Compound & Symmetry & Case & Functional & Remark & Formation energy [eV] \\
\hline
ordered Hf$_{0.5}$Zr$_{0.5}$Ni$_2$ & #216 & neutral hafnium-on-nickel antisite, supercell size: 24 atoms, reference: pure elements & HSE06 & doubtful: it includes the strain energy of another functional's geometry & 0.70 \\
Au3Cu7 & P-1 & neutral Cu vacancy (site 4 of 4), 30-atom cell, Cu-rich & r2SCAN & - & 0.70 \\
K2 O5 S2 & #11 & neutral vacancy on the sulfur sublattice (next to 2 O), supercell size: 36 atoms, reference: pure elements & HSE06 & doubtful: it includes the strain energy of another functional's geometry & 3.03 \\
NiSe2 & - & neutral Ni-on-Se antisite in a sheet, 36-atom cell, Se-rich & MACE-MPA-0 (machine-learned potential) & - & 1.86 \\
Pd12 Sb1 Sc3 & #123 & neutral antimony-on-palladium antisite (site 2 of 5), supercell size: 32 atoms, reference: pure elements & r2SCAN+D3(BJ)-ATM+SOC & doubtful: it includes the strain energy of another functional's geometry & 2.07 \\
ordered Zr$_3$Ga$_{0.5}$Al$_{0.5}$ & #187 & neutral vacancy on the zirconium sublattice (site 1 of 2), supercell size: 24 atoms, reference: pure elements & r2SCAN & - & 1.89 \\
Y4BiAs2Se & P2/m & neutral Y vacancy (next to 3 As, 2 Bi and 1 Se), 32-atom cell, from the pure elements & LDA & doubtful: it includes the strain energy of another functional's geometry & 3.98 \\
H2 K1 N1 & #18 & neutral vacancy on the nitrogen sublattice, supercell size: 32 atoms, reference: pure elements & HSE06 & doubtful: it includes the strain energy of another functional's geometry & 2.82 \\
Sc3 Se2 Si1 & #15 & neutral hydrogen interstitial defect, supercell size: 36 atoms, reference: pure elements & HSE06 & doubtful: it includes the strain energy of another functional's geometry & 0.50 \\
In1 La1 Sr2 Te4 & #10 & neutral indium-on-tellurium antisite (next to 2 In, 1 La and 3 Sr), supercell size: 32 atoms, reference: pure elements & r2SCAN+rVV10 & - & 3.60 \\
Mo2 S8 Ta1 V1 & #25 & neutral vacancy on the molybdenum sublattice (site 2 of 2), supercell size: 24 atoms, reference: pure elements & HSE06+D3(BJ) & doubtful: it includes the strain energy of another functional's geometry & 5.31 \\
Y6Rh5Ga & C2/m & neutral Ga-on-Rh antisite (site 3 of 3), 24-atom cell, from the pure elements & r2SCAN & - & 0.47 \\
Pb3Cd3S4Se2 & Cm & neutral S-on-Se antisite (next to 3 Cd and 1 Pb), 36-atom cell, from the pure elements & mBEEF & doubtful: it includes the strain energy of another functional's geometry & -0.18 \\
Zn4Se3Te & Amm2 & neutral Zn vacancy (next to 2 Se and 2 Te), 32-atom cell, from the pure elements & r2SCAN+D3(BJ) & - & 2.80 \\
As4 Ca2 Cu3 Ni1 & #115 & neutral vacancy on the arsenic sublattice (site 3 of 3), supercell size: 30 atoms, reference: pure elements & PET-OMAD-S (machine-learned potential) & - & 2.92 \\
Al3 Cu2 Rh1 Zr3 & #157 & neutral vacancy on the aluminum sublattice, supercell size: 27 atoms, reference: pure elements & HSE06 & doubtful: it includes the strain energy of another functional's geometry & 3.06 \\
Sc3 Zr1 & #12 & neutral nitrogen interstitial defect, in the scandium-rich limit, using a cell of 32 atoms & r2SCAN+SOC & - & -4.04 \\
Rh4 Sb3 Sr2 Y1 & #115 & neutral vacancy on the strontium sublattice, supercell size: 30 atoms, reference: pure elements & r2SCAN+SOC & doubtful: it includes the strain energy of another functional's geometry & 3.13 \\
Al1 As2 B1 & #1 & neutral hydrogen interstitial defect, supercell size: 24 atoms, reference: pure elements & LDA & doubtful: it includes the strain energy of another functional's geometry & 1.01 \\
Sb3 Sr4 & #220 & neutral vacancy on the antimony sublattice, in the strontium-rich limit, using a cell of 28 atoms & rMS-RPBEl & - & -2.05 \\
Sr3GeO5 & P-43m & neutral Ge vacancy, 36-atom cell, from the pure elements & PBEsol & - & 10.25 \\
C2 Ta1 Zr2 & #15 & neutral vacancy on the carbon sublattice, supercell size: 30 atoms, reference: pure elements & HSE06 & doubtful: it includes the strain energy of another functional's geometry & 2.74 \\
La1 Pd2 Y1 & #123 & neutral vacancy on the lanthanum sublattice, supercell size: 32 atoms, reference: pure elements & PBEsol & doubtful & 1.28 \\
S8 Sn1 Ta1 Ti2 & #12 & neutral vacancy on the sulfur sublattice (site 2 of 4), supercell size: 24 atoms, reference: pure elements & TM & doubtful: it includes the strain energy of another functional's geometry & 2.87 \\